DFT results

According to GGA-PBE, the (001) surface of TaNb2 [Fmmm] (14.0 Å film) has a DOS near E<sub>F</sub> (about ±0.2 eV) of 1.349 states/eV per atom.

At the revPBE level, the (110) surface of TiCo2Mn [Fm-3m] (6.0 Å film) (remark: doubtful) shows a DOS near E<sub>F</sub> (about ±0.2 eV) of 0.856 states/eV per atom, a spin polarisation near the Fermi level of 2.75 % and a maximum site-projected spin moment of 3.475 Bohr magnetons.

At the LDA level, a two-dimensional structure of MoReS<sub>4</sub> [Cm] (2 layers) shows a DOS near E<sub>F</sub> (about ±0.2 eV) of 0.457 states/eV per atom.

According to GGA-PBE, a (110)-oriented ordered NiGe<sub>0.5</sub>Si<sub>0.5</sub> surface [Pmm2] (9.0 Å film) has a DOS near E<sub>F</sub> (about ±0.2 eV) of 0.288 states/eV per atom.

According to LDA, a slab model of the (111) surface of LiAu<sub>3</sub> (about 9 Å thick, with Al for the outermost Au) has a DOS near E<sub>F</sub> (about ±0.2 eV) of 0.371 states/eV per atom.

At the RPBE level, HfSiTe [P4/nmm] shows a DOS near E<sub>F</sub> (about ±0.2 eV) of 0.240 states/eV per atom.

At the GGA-PBE level, a slab model of the (110) surface of LiPd<sub>2</sub>Sn (about 9 Å thick, with Hf for the outermost Sn) (remark: doubtful) shows a DOS near E<sub>F</sub> (about ±0.2 eV) of 0.484 states/eV per atom.

At the LDA (VWN) level, Ru<sub>2</sub>Al<sub>3</sub> [I4/mmm] shows a DOS near E<sub>F</sub> (about ±0.2 eV) of 0.270 states/eV per atom.

According to GGA-PBEsol, a (100)-oriented AgAuSn surface [I4mm] (7.3 Å film) (remark: doubtful) has a DOS near E<sub>F</sub> (about ±0.2 eV) of 0.361 states/eV per atom.

According to WC, the (110) surface of CsCl-type RhIn [Pm-3m] (13.5 Å film) has a DOS near E<sub>F</sub> (about ±0.2 eV) of 0.383 states/eV per atom.

According to GGA-PBEsol, the (11-20) facet of sudburyite (PdSb) [P6<sub>3</sub>/mmc] (8.1 Å film) has a DOS near E<sub>F</sub> (about ±0.2 eV) of 0.482 states/eV per atom.

According to GGA-PBEsol, rocksalt NiH (remark: doubtful) has a DOS near E<sub>F</sub> (about ±0.2 eV) of 0.392 states/eV per atom.

At the GGA-PBEsol level, a (110)-oriented MgHf<sub>2</sub>N<sub>3</sub>I surface [P4/mmm] (11.2 Å film) shows a DOS near E<sub>F</sub> (about ±0.2 eV) of 0.299 states/eV per atom.

According to PBE+D3(BJ), a sheet of HfZrSe2Te2 [Pm] (2 layers) (remark: doubtful: differences from other cells or methods may come from unequal k-meshes, smearings or other settings) has a DOS near E<sub>F</sub> (about ±0.2 eV) of 0.200 states/eV per atom.

According to r²SCAN, CuGaTe<sub>2</sub> [R-3m] has a DOS near E<sub>F</sub> (about ±0.2 eV) of 0.584 states/eV per atom and a ⟨v<sub>F</sub>⟩ of 6.942 10⁵ m/s.

According to GGA-PBEsol, a (10-10)-oriented ReRu surface [R-3m] (4.7 Å film) has a DOS near E<sub>F</sub> (about ±0.2 eV) of 0.871 states/eV per atom.